{"compound": "a-InGaZnO4 cooled at a rate of 270 × 10¹² K/s", "system": "In atom (bonded to 5 O at 2.05 to 2.41 Å), defect-free, quenched sample 8", "method": "HSE06 on r²SCAN geometries", "remark": "such values missed their lab check, which had only other elements; a learned potential made the glass", "quadrupole coupling C_Q of ¹¹⁵In [MHz]": -242}